transition-state theory on r2SCAN+rVV10 run on (101)-oriented alpha-cristobalite SiO2 with a silanol number of 4.9 OH/nm2 (all single silanols), reaction O-WF3(OH)2* + H2O → O-WF2(OH)3* + HF (co-reactant's ligand exchange; following O-H* + WF6 → O-WF5* + HF and then O-WF5* + H2O → O-WF4(OH)* + HF and then O-WF4(OH)* + H2O → O-WF3(OH)2* + HF; the grafted W is bonded to one O of the surface), simulation cell of area 1.63 nm² (remark: this method missed its lab check on barriers; a higher saddle may lie on the way; the products lie above the transition state) finished: log10 of the gas-surface reaction rate per available site (s⁻¹) at a reactant partial pressure of 1 Torr and 100 °C = -1.9, log10 of the gas-surface reaction rate per available site (s⁻¹) at a reactant partial pressure of 1 Torr and 200 °C = -1.2, log10 of the gas-surface reaction rate per available site (s⁻¹) at a reactant partial pressure of 1 Torr and 300 °C = -0.8, log10 of the gas-surface reaction rate per available site (s⁻¹) at a reactant partial pressure of 1 Torr and 400 °C = -0.4, base-10 log of the elementary-step rate constant, in s⁻¹, from the adsorbed initial state at 100 °C = -1.6, base-10 log of the elementary-step rate constant, in s⁻¹, from the adsorbed initial state at 200 °C = 1.3